Simulation summary

[r2SCAN meta-GGA] rhombohedral Np2Ir3Zn in R-3m: calculated band gap = 0.0 eV
[r2SCAN meta-GGA] monoclinic Pt6AgB3 in Cm: electrons per atom (filled shells, Pt 5d) = 8.9, band centre from the Fermi level (filled shells, Pt 5d) = -3.82 eV, electrons per atom (filled shells, Ag 4d) = 9.8, band centre from the Fermi level (filled shells, Ag 4d) = -4.15 eV, electrons per atom (filled shells, B 2p) = 2.4, band centre from the Fermi level (filled shells, B 2p) = -5.32 eV
[r2SCAN meta-GGA] monoclinic ordered PdGe0.5Si0.5 in P2_1/m: plasma frequency = 5.23 eV, rms Fermi velocity = 8.07 ×10⁵ m/s, resistivity times mean free path = 14.9 ×10⁻¹⁶ Ω m², lowest plasma frequency = 4.75 eV, highest plasma frequency = 5.68 eV, resistivity times mean free path along best axis = 12.3 ×10⁻¹⁶ Ω m²
[r²SCAN shifted to the HSE06 gap] monoclinic Li3Mg2SbO6 in C2/m: refractive index at long wavelengths = 1.75, electronic permittivity = 3.05, refractive index at 589 nm = 1.77, birefringence at long wavelengths = 0.026, birefringence at 589 nm = 0.027, Abbe number = 54
[r²SCAN+rVV10] rhombohedral CuPCl in R-3m: formation energy = -0.5 eV/atom
[HSE06 hybrid DFT] monoclinic Zn2GeF8 in C2/m: calculated least direct gap = 6.88 eV, calculated band gap with spin-orbit coupling = 6.38 eV
[r2SCAN meta-GGA] YbCuW2O8 in P2/c: unscreened plasma energy of free electrons = 0.50 eV, least unscreened plasma energy over polarisations = 0.32 eV, lowest plasmon = 0.40 eV, width of clear window above plasmon = 0.16 eV, sunlight absorbed by an opaque piece = 81 %, daylight through a 10 nm film = 77 %
[r²SCAN+rVV10] monoclinic ordered Mg0.5Cd0.5Se in Cm: hole mass (along b) = 0.49 m_e, hole mass (at 21° from the normal to the ab plane) = 1.2 m_e, hole mass (at 4° from [10−1]) = 2.7 m_e
[r2SCAN meta-GGA] orthorhombic Ca2ZnAsP in Cmc2_1: gap slope with pressure = -18.5 meV/GPa, calculated gap slope with log volume = 1.02 eV, hydrostatic bulk modulus = 55.1 GPa
[r²SCAN shifted to the HSE06 gap] monoclinic NaPt(SO4)2 in C2/m: refractive index at long wavelengths = 1.81, electronic permittivity = 3.28, refractive index at 589 nm = 1.87, birefringence at long wavelengths = 0.059, birefringence at 589 nm = 0.066, Abbe number = 12
[r2SCAN meta-GGA] tetragonal Hf2CoIr2CuGa2 in P-4m2: largest spin moment within a sphere = 1.57 μB
[r2SCAN meta-GGA] tetragonal LaYS2F2 in P4mm: gap slope with pressure = -22.7 meV/GPa, calculated gap slope with log volume = 2.39 eV, calculated least direct gap slope with log volume = 2.39 eV, hydrostatic bulk modulus = 105 GPa